DFT results

* reaction Ni(EtCp)2* → Ni(cyclo[C(CHCH3)CHCHCHCH])(EtCp)* + H* on Al-terminated NiAl(100): harmonic transition-state theory on rev-vdW-DF2 (remark: this method missed its lab check on barriers) 200 °C forward rate constant, log10(k/s⁻¹) 5.9, 300 °C forward rate constant, log10(k/s⁻¹) 7.3, 400 °C forward rate constant, log10(k/s⁻¹) 8.2, log10 of the reaction probability per incident gas molecule at 300 °C 0.0
* SiH₂N(CH₃)₂(ads) on NiSi₂(111) with Si termination and a precoverage of 15.6 Si/nm², A = 1.15 nm²: rev-vdW-DF2 (remark: the surface itself rearranges; the layer rearranges into a lower form than its reference) Bader charge on the adsorbate (net) -0.32 e, work function change upon adsorption, ΔΦ -1.17 eV, highest adsorbate normal-mode frequency (harmonic approximation) 3023 cm⁻¹
* Ga-substituted polar orthorhombic Hf₀.₇₅Zr₀.₂₅O₂ with Ga on 12.5% of cation sites and 3.12% of the O sites vacant to compensate it, zero external stress, one Hf₂₁Zr₇Ga₄O₆₂ SQS supercell, one domain, index 1 for the long axis and 3 for the polar axis, pointing along P relative to fluorite: LDA (remark: not checked against measurements) e33 piezoelectric coefficient -1.43 C m⁻², e31 piezoelectric coefficient -1.17 C m⁻², e32 piezoelectric coefficient -1.57 C m⁻², e15 piezoelectric coefficient -0.08 C m⁻², e24 piezoelectric coefficient 0.74 C m⁻²
* first transition state in the aqueous cleavage of the Si-H bond of SiH(OH)2-H by HF, 3 further explicit waters, etchant at 1 mol/L, associative path; at this point: Si-F forms and 2 H transfers: ωB97M-V/SMD//B3LYP-D4 Wiberg bond index of the Si–H bond to the leaving group 0.85, q_IAO(central Si) 1.39 e, leaving-hydrogen IAO charge -0.24 e, WBI(Si–F, forming) 0.34
* tungsten nitride (W₂N) in I4₁/amd, free-standing 0.64 nm thick (100) film, 3-layer slab: RPBE on rescaled r2SCAN geometries (remark: not checked against measurements) E − E_bulk per atom at 0 K 0.430 eV per atom, excess energy per unit nominal surface area at 0 K 1.80 J/m2
* 3C-SiC, substitutional platinum on the silicon site, total spin moment of 2 μB in the 0 charge state and 3 μB in the -1 charge state: DD-r2SCAN (remark: the spin is unsure; such values missed their lab check) classical (Franck-Condon) emission energy for radiative electron capture at charge 0 0.45 eV, vertical optical transition energy for electron ionization at q = -1 1.03 eV, vertical emission energy for recombination of a valence band hole with the defect in charge state -1 1.57 eV, vertical optical ionization energy, hole to the valence band, initial charge state 0 2.15 eV
* Al₇BN₈ in Cm, substitutional palladium on the aluminum site, ordered alloy, Wyckoff position 4b, coordinated by 4 N at an average distance of 1.90 Å: HSE06 (remark: less sure for a partly filled d or f shell; the host's gap may be too narrow) (3+/2+) defect level above the top of the valence band 0.70 eV, (3+/2+) defect level below the bottom of the conduction band 4.35 eV, (2+/0) defect level above the top of the valence band 1.28 eV, (2+/0) defect level below the bottom of the conduction band 3.76 eV, (0/-) defect level above the top of the valence band 2.26 eV, (0/-) defect level below the bottom of the conduction band 2.78 eV
* zinc-blende AlAs in F-43m, substitutional germanium on the aluminum site, total spin moment of 0 μB in the +1 charge state and 1 μB in the 0 charge state: r2SCAN (remark: this method missed its lab check) (+/0) defect level above the top of the valence band 1.57 eV, (+/0) defect level below the bottom of the conduction band 0.24 eV
* SiO₂ on (1-100)-oriented SiC (4H polytype), C atom (bonded to 4 Si at 1.87 to 1.89 Å; 3.2 Å from the defect's centre; 3.7 Å into the 4H-SiC from the interface) at a C vacancy (charge 0; 5.6 Å into the 4H-SiC from the interface) in a stack: r2SCAN ΔSCF on HSE06 geometries (remark: atoms' shifts narrowly missed their lab check; one small model of the interface) XPS binding-energy shift of C 1s from the same atom's defect-free value -0.20 eV
* reaction MoO₂Cl₂* + SiI₃* → MoO₂Cl* + SiClI₃* on Si-terminated hexagonal MoSi₂(10-11): harmonic transition-state theory on RPBE//rev-vdW-DF2 (remark: the surface itself rearranges; an adsorbate has partly split; a lower path, on which other bonds change too, may exist) log10 of the forward reaction rate per site in s⁻¹ at unit coverages and 200 °C -4.1, log10 of the forward reaction rate per site in s⁻¹ at unit coverages and 300 °C -1.1, log10 of the forward reaction rate per site in s⁻¹ at unit coverages and 400 °C 1.0
* amorphous In-Ga-Zn oxide (In:Ga:Zn = 1:3:6), Zn atom (bonded to 4 O; 2.94 Å from the defect) at an O vacancy (charge +2; the missing O was bonded to 1 Ga and 2 Zn; nearest metals Zn at 2.3 Å, Zn at 2.4 Å, Ga at 2.5 Å, Zn at 2.9 Å and Ga at 3.0 Å): r2SCAN (remark: such values missed their lab check; a learned potential made the glass) C_Q (e²qQ/h) of ⁶⁷Zn 29.5 MHz, electric-field-gradient (EFG) asymmetry η 0.72
* the aqueous cleavage of the B-N bond of B(OH)2-NHBH2 (a cluster model of boron nitride) by water, 3 further explicit waters, in pure water, associative path: ωB97M-V/SMD//B3LYP-D4 (remark: this method missed its lab check; the change with temperature is unreliable; a lower path may exist) common logarithm of the transition-state theory (TST) rate per bond per second in pure water at 80 °C -3.4, common logarithm of the transition-state theory (TST) rate per bond per second in pure water at 160 °C -1.8
* the gas-phase ligand exchange Al(CH3)2Cl + SiH2I2 → Al(CH3)2I + SiH2ClI: ωB97X-D3(BJ) 298 K reaction entropy at 1 bar 6.1 J/(mol K), reaction zero-point energy change ΔE_ZPE 0.9 kJ/mol
* water-solvated [Sn(C₃H₂O₄)₂(H₂O)₂] complex, octahedral, singlet, ligand bound by 4 carboxyl O; ligand, in any protonation state: malonate: B3LYP-D4/C-PCM with no outer waters length of the shortest bond between Sn and a carboxyl O of the ligand 2.039 Å, maximum Sn–O(carboxyl) bond distance 2.053 Å, tin–water bond length 2.168 Å
* amorphous In-Ga-Zn oxide (In:Ga:Zn = 3:2:1), O atom (neighbours Ga at 1.83 Å (which has 4 O), Zn at 2.00 Å (5 O), In at 2.38 Å (6 O), In at 2.38 Å (5 O); 2.33 Å from the defect) at an O vacancy (charge +2; the missing O was bonded to 1 In, 1 Ga and 2 Zn; nearest metals Ga at 2.3 Å, Zn at 2.3 Å, Zn at 2.5 Å, In at 2.6 Å and Zn at 3.1 Å): r2SCAN (remark: not checked against measurements; a learned potential made the glass; without the cell's charged background, about 0.2 eV higher per unit of positive charge; with the core hole its sign may differ) initial-state contribution to the O 1s binding energy shift from the average over O atoms in the defect-free film 0.53 eV, initial-state O 1s core-level shift (CLS) from the same atom's binding energy in the pristine structure 0.83 eV
* first transition state for aqueous cleavage of the Sn-O bond in Sn(OH)-OSnOH, a cluster model of SnO, by H₂O₂ with its O-O bond intact, 3 further explicit waters, etchant at 1 mol/L, a path on which the metal first binds the new group; at this point: Sn-O forms, Sn-O breaks and H transfer: B3LYP-D4/C-PCM internuclear distance of the scissile Sn–O bond to the leaving group 2.208 Å, imaginary frequency magnitude 635 cm⁻¹, length of the partially formed Sn-O bond 2.478 Å, forming bond–leaving group bond angle 78 degrees
* monoclinic ZrO₂ in P2₁/c, complex of a native oxygen interstitial and substitutional germanium on the zirconium site, charge state 0, 4-fold coordinated O site, C1 symmetry: HSE06 at r2SCAN's lattice (remark: the structure may be metastable in r2SCAN) bond length r(O–O) in the defect center 1.401 Å
* amorphous indium-zinc oxide (5:1 In:Zn), O atom (neighbours Zn at 1.93 Å (which has 5 O), In at 2.10 Å (5 O), In at 2.14 Å (6 O)), pristine structure from quench run 3, 1 eV line broadening, absolute energy scale set by the measured peak of ZnO: LAK with a full core hole on r2SCAN geometries (remark: not checked against measurements; a learned potential made the glass) O K-edge XAS peak cross-section (1st of 2 peaks) 0.99 Mb, maximum cross-section σ_max of O K-edge absorption peak 2 of 2 0.53 Mb
* one additional S atom incorporated in an amorphous WN matrix, before zero-point correction, for one supercell, atom in its lowest-energy position 2.34 Å, 2.44 Å and 2.53 Å from three nearby W atoms: PBEsol on rescaled r2SCAN geometries (remark: not checked against measurements; a learned potential made the glass) E_sol (most stable site, per atom, vs. triplet S₂ gas) -1.09 eV
* a-SiO₂ surface at a coverage of 4.1 OH/nm², band of the O-H stretch of hydrogen-bonded OH bonded to Si (one mode per cell) at the reacting site after the step O-H* + SiMe3Cl → O-SiMe2Cl* + CH4, simulation cell of 1.5 nm²: r2SCAN+rVV10 (remark: such values missed their lab check in r2SCAN+rVV10; one small patch, and a learned potential made the glass; the product may have lower forms) harmonic frequency 3583 cm⁻¹, harmonic frequency ω of the deuterated analog (D for H) 2611 cm⁻¹
* In-doped anatase TiO₂ with 1 In on the Ti sublattice and 1 Li at interstitial sites per 16 f.u., lowest-energy configuration found, zero stress, space group Pm: r2SCAN+rVV10 (remark: not checked against measurements) average In bond length 2.101 Å, effective number of nearest neighbors around In 5.8, average Ti bond length 1.948 Å, effective number of nearest neighbors around Ti 5.9, average Li bond length 1.932 Å, effective number of nearest neighbors around Li 4.5
* AbbA/CaB-stacked PtSSe over GaS (S, Pt and Se planes from the bottom up), stacking sequence read from the bottom up, capital letters denote anions, lattice-matched by strain: LDA (remark: not checked against measurements) total energy with respect to AbbA BcA stacking 7.06 meV per unit cell, d_int (distance between the layers' facing atomic planes) 2.836 Å, electrostatic potential jump from the vacuum below to the vacuum above 547.4 mV, rigid-layer shear mode frequency 18.3 cm⁻¹, interlayer breathing mode frequency in the rigid-layer approximation 30.5 cm⁻¹
* Zn vacancy with added H near the interface of amorphous Al2O3 on ZnO(11-20), 2.3 Å from interface 1 on the ZnO side: r2SCAN (remark: one site in one model; not checked against measurements) binding energy of H relative to an interstitial H 5.5 Å into the ZnO, E_F at the VBM of ZnO (positive = bound) 2.04 eV, binding energy (bound if positive) versus interstitial H at a depth of 5.5 Å in ZnO, Fermi energy at mid-gap of ZnO 2.57 eV, E_b (positive = bound) vs. H_i at 5.5 Å depth in ZnO, E_F = E_CBM of ZnO 2.57 eV
* zinc-blende SiGe in F-43m, complex of substitutional phosphorus on the silicon site and substitutional phosphorus on the germanium site, an ordered alloy, charge +1, spin 1/2, about C3v symmetry, nucleus: P with 3 Si at 2.30 Å, part of the defect, 2.68 Å from the atom with the most spin: DD-PBE0 on HSE06 geometries integrated spin magnetization in the atom's Voronoi volume 0.267 electrons
* amorphous indium-zinc oxide (1:3 In:Zn), O atom (neighbours Zn at 1.97 Å (which has 4 O), Zn at 1.98 Å (3 O), Zn at 2.07 Å (4 O), In at 2.31 Å (5 O); 2.62 Å from the defect) at an O vacancy holding one H (charge +1; as H on metal; the missing O was bonded to 2 In and 2 Zn; nearest metals Zn at 1.9 Å, Zn at 2.2 Å, In at 2.4 Å, In at 2.4 Å and Zn at 3.1 Å): HSE06 ΔSCF on r2SCAN geometries (remark: not checked against measurements; a learned potential made the glass; without the cell's charged background, about 0.2 eV higher per unit of positive charge) O 1s binding energy relative to the average for oxygen in the defect-free film 0.48 eV
* MFM capacitor at V = 0 (film: Pca21 ZrO₂ (001), both electrodes: TiN (111) with Ti termination), 8 cation planes thick, rock-salt TiN strained to fit the film, abrupt single-domain model, polarization counted from cubic fluorite, with 1/2 O added and 1/2 H added for each outermost cation at its top interface, polarized toward the top interface: r2SCAN+rVV10 (remark: not checked against measurements; includes any change in the interface's reconstruction) hydroxylation energy of the stoichiometric interface relative to O₂ and H₂ at 0 K, uncorrected -6.42 eV per OH added
* gas-phase dissociation Pt(CO)3(CNMe)⁻ (in loosely held pieces) → Pt(CO)3⁻ + CNMe, CNMe: methyl isocyanide: ωB97M-V//ωB97X-D3(BJ) (remark: not checked against measurements) energy of dissociation at 0 K 0.43 eV
* bare (110)-oriented tantalum surface, surface Ta atom (bonded to 10 Ta, and to Ge of the adsorbate; 0.1 Å above the adsorbate-free surface's top heavy atom) beside reacted GeH4 (split into GeH (on Ta) and 3 × H (on Ta)), surface coverage 0.81 nm⁻²: PBEsol ΔSCF on r2SCAN+rVV10 geometries (remark: its lab check passed, but had no case like this; other products may be lower) E_B(Ta 4f7/2) (E_F = 0, calibrated to one experimental line) 22.04 eV, Ta 4f7/2 CLS relative to the substrate component 0.48 eV
* clean InP(110), surface In atom (bonded to 3 P, and to C of the adsorbate; level with the adsorbate-free surface's top heavy atom) beside the adsorbed product of the step AlMe3 → AlMe2* + Me*, surface coverage 0.68 nm⁻²: PBEsol ΔSCF on r2SCAN+rVV10 geometries (remark: its lab check passed, but had no case like this; its calibration, in a metal, may not carry over; the product may have lower forms) BE(In 3d5/2) relative to E_vac of the surface prior to adsorption (single-line experimental calibration) 448.85 eV
* PH₂ on Rh(100): rev-vdW-DF2 Bader charge on the adsorbate (net) 0.15 e, adsorbate-induced work function change, one adsorbate per 1.16 nm² -0.30 eV, highest adsorbate normal-mode frequency (harmonic approximation) 2317 cm⁻¹
* a-InGaZnO (In:Ga:Zn = 1:3:2), Zn atom (bonded to 4 O; 3.70 Å from the defect) at an O vacancy holding two H (charge 0; as two H on metals; the missing O was bonded to 2 Ga and 2 Zn; nearest metals Zn at 1.9 Å, Ga at 2.0 Å, Ga at 2.1 Å, Zn at 2.4 Å and Zn at 3.4 Å): LAK on r2SCAN geometries (remark: such values missed their lab check; a learned potential made the glass) C_Q (e²qQ/h) of ⁶⁷Zn 23.7 MHz
* Ga_Si near the a-SiO₂/a-InGaZnO₄ interface, 1.3 Å into the amorphous SiO2 from interface 1, at a site bonded to 4 O, Fermi level at the VBM of amorphous InGaZnO4, against α-Ga and Si: HSE06 (remark: one site in one model; a hybrid's energy for a metal is a doubtful reference; not checked against measurements) ΔH_f (q = +1) 4.80 eV, ΔH_f (q = 0) 5.85 eV, ΔH_f (q = -1) 6.50 eV